First-principles data

* monoclinic Ca$_{2}$H(BH$_{4}$)$_{3}$ in C2: PBE0 PBE0 band gap 6.07 eV
* hexagonal SrBeSi$_{2}$N$_{4}$ in P$\bar{6}$2c: PBE0 PBE0 band gap 4.91 eV